* Co6Ru in C2/m, no. 12, ε_biax = +0.5% in the (100) plane: PBEsol longest center-to-vertex distance in the Co coordination polyhedron 2.541 Å, lattice strain Δd/d0 of the (100) planes -0.430 %